DFT results

Hg2Mg4SeTe5 in P3m1 by PBEsol → bulk modulus 39 GPa
ordered Hf2In0.5Ga0.5 in C2/m, monoclinic, using the Ti4InGa cell parameters by HSE06 → density of states within about 0.2 eV of the Fermi level 0.346 states/eV per atom
Cd2InPN4 in Pmn2_1, orthorhombic by HISS → theoretical band gap 2.17 eV
MoW3O12 in P4 by r2SCAN → electron effective mass 0.28 m_e